[r2SCAN+rVV10] amorphous Al₂O₃ bearing 7.2 OH groups per square nanometer, surface Al atom (bonded to 5 O, and to N of the adsorbate; 1.9 Å below the adsorbate-free surface's top heavy atom) beside intact adsorbed benzotriazole, adsorbate coverage of 0.90 per nm² (remark: one small patch, and a learned potential made the glass; the surface is metastable, as it has a lower form): shortest bond length Al-O = 1.83 Å, longest bond length Al-O = 2.13 Å, bond length Al-N (to the adsorbate) = 2.11 Å